First-principles data

CaCuTeF in P4/nmm, -1.5% biaxial strain in the (001) plane
functional: r2SCANh
theoretical Eg: 2.72 eV